Calculated properties

previously adsorbate-free noncrystalline InGaZnO4 surface in which 1.7 oxygen atoms per nm² have been exchanged for sulfur, surface unit cell of 1.16 nm²
functional: r2SCAN+rVV10
remark: from a provisional projection; one patch of a glass that a learned potential made
mean ICOHP of the intact back bonds to O before the modification (surface Ga bonded to 1 S of the added atoms): -5.45 eV
mean ICOHP of the intact back bonds to O after the modification (surface Ga bonded to 1 S of the added atoms): -5.46 eV